DFT (r2SCAN) run on Na2BiAcF8 (Pmmm) finished: Bi–F nearest-neighbor distance = 2.35 angstrom, Na–F nearest-neighbor distance = 2.41 angstrom, Ac–F nearest-neighbor distance = 2.47 angstrom
r2SCAN+rVV10 run on Ba8NiCu2 (C2/m, No. 12) finished: NN Cu–Cu separation = 2.43 angstrom, Ba–Ni nearest-neighbor distance = 2.99 angstrom, Ba–Cu nearest-neighbor distance = 3.26 angstrom
DFT (r2SCAN) run on Mg4Rh3Zn (I4/mmm) finished: Mg–Rh nearest-neighbor distance = 2.65 angstrom, Mg–Zn nearest-neighbor distance = 2.73 angstrom
DFT (r2SCAN) run on Mg3Ir2Al (Fd-3m, No. 227) finished: Ir–Al nearest-neighbor distance = 2.57 angstrom, Mg–Ir nearest-neighbor distance = 2.73 angstrom
DFT (r2SCAN) run on La3Ag2Au (P4/mmm, No. 123) finished: La–Au nearest-neighbor distance = 3.25 angstrom, La–Ag nearest-neighbor distance = 3.29 angstrom
DFT (r2SCAN) run on LaAg3P2S8 (C2/c, No. 15) finished: P–S nearest-neighbor distance = 2.04 angstrom, Ag–S nearest-neighbor distance = 2.54 angstrom, La–S nearest-neighbor distance = 2.92 angstrom
DFT (r2SCAN) run on Pt2SnGe2 (C2/m, No. 12) finished: NN Ge–Ge separation = 2.46 angstrom, Pt–Ge nearest-neighbor distance = 2.48 angstrom, Pt–Sn nearest-neighbor distance = 2.75 angstrom
DFT (r2SCAN) run on YAuGe (P63mc) finished: Au–Ge nearest-neighbor distance = 2.61 angstrom, Y–Ge nearest-neighbor distance = 2.99 angstrom
DFT (r2SCAN) run on NbSi (P2_13, No. 198) finished: Nb–Si nearest-neighbor distance = 2.56 angstrom
r2SCAN+rVV10 run on AlTe (R3m, No. 160) finished: NN Al–Al separation = 2.56 angstrom, Al–Te nearest-neighbor distance = 2.67 angstrom
DFT (r2SCAN) run on Ru4Rh5 (I4/mmm, No. 139) finished: NN Ru–Ru separation = 2.58 angstrom, NN Rh–Rh separation = 2.66 angstrom
DFT (r2SCAN) run on Rh6Ga5Si (Immm, No. 71) finished: Rh–Si nearest-neighbor distance = 2.53 angstrom, Rh–Ga nearest-neighbor distance = 2.57 angstrom
r2SCAN+rVV10 run on RbLaTiSe4 (P2_1/m, No. 11) finished: Ti–Se nearest-neighbor distance = 2.35 angstrom, La–Se nearest-neighbor distance = 3.04 angstrom, Rb–Se nearest-neighbor distance = 3.40 angstrom
DFT (r2SCAN) run on Ti6MnCu (I4/mmm, No. 139) finished: Ti–Cu nearest-neighbor distance = 2.60 angstrom, Ti–Mn nearest-neighbor distance = 2.60 angstrom, NN Ti–Ti separation = 2.83 angstrom
r2SCAN+rVV10 run on In2S3 (I41md) finished: In–S nearest-neighbor distance = 2.41 angstrom
r2SCAN+rVV10 run on PbPtI6 (C2/m, No. 12) finished: Pt–I nearest-neighbor distance = 2.70 angstrom, Pb–I nearest-neighbor distance = 3.22 angstrom